Calculated properties

According to DFT (r2SCAN), BaCdScF7 [Cmcm] has an atomic volume of 13.8 Å^3/atom. According to DFT (r2SCAN), Al6Ga5Zn [C2/m, monoclinic] has a principal component of the electric field gradient at the zinc site of -1.67 ×10²¹ V/m², a zinc electric field gradient (EFG) asymmetry parameter of 0.02, a Zn quadrupolar coupling magnitude of 4.94 MHz and a highest nuclear quadrupole resonance frequency of zinc of 1.48 MHz. At the r2SCAN shifted to the HSE06 gap level, alpha-ZrF4 shows a direct absorption onset at α = 1 μm⁻¹ of 8.07 eV, a calculated absorption threshold measured from the band-gap energy of 0.65 eV, a direct absorption onset at α = 10 μm⁻¹ of 8.58 eV, a 589 nm absorption coefficient due to k-conserving transitions of 0.00 per μm and an ideal solar cell efficiency for a 0.5 μm thick absorber with direct absorption only of 0.0 %. According to DFT (r2SCAN), AlZn3Ni2La2 [Cm, monoclinic] has an interband imaginary permittivity ε″ at 0.5 eV of 52, an interband imaginary permittivity ε″ at 0.75 eV of 48, an interband imaginary permittivity ε″ at 1 eV of 33, an interband imaginary permittivity ε″ at 1.25 eV of 28, an interband imaginary permittivity ε″ at 1.5 eV of 24 and an interband imaginary permittivity ε″ at 2 eV of 24. At the r2SCAN+rVV10 level, PaHBr6 [P-1] shows a hull distance of 13 meV/atom, a cohesive energy of 3.49 eV per atom, a density ρ of 4.70 g cm⁻³ and a DFT+SOC formation energy of -1.234 eV per atom. At the DFT (r2SCAN) level, Ti2Lu2O7 [C2/m, monoclinic] shows a bulk modulus of 139 GPa. According to r2SCAN+rVV10, C17H15BrOS [P21, monoclinic] has a DOS effective mass md* of the conduction band of 11 m_0, an effective DOS Nc (T = 300 K) of 8.6e+20 per cm³, an energy offset of the second conduction band from the first of 0.00 eV, a valence-band hole effective mass of 8.6 m_0, a hole DOS effective mass of 7.4 m_0 and a NV (300 K) of 5e+20 per cm³. According to DFT (r2SCAN), Sn2Al3IrLa3 [P-62m, hexagonal] has an orbital-resolved DOS at EF for La 5d (eV⁻¹ per La atom) of 0.47, an orbital-resolved DOS at EF for La 4f (eV⁻¹ per La atom) of 0.045, an orbital-resolved DOS at EF for Ir 5d (eV⁻¹ per Ir atom) of 0.18, an orbital-resolved DOS at EF for Al 3p (eV⁻¹ per Al atom) of 0.13, an orbital-resolved DOS at EF for Sn 5s (eV⁻¹ per Sn atom) of 0.006 and an orbital-resolved DOS at EF for Sn 5p (eV⁻¹ per Sn atom) of 0.098.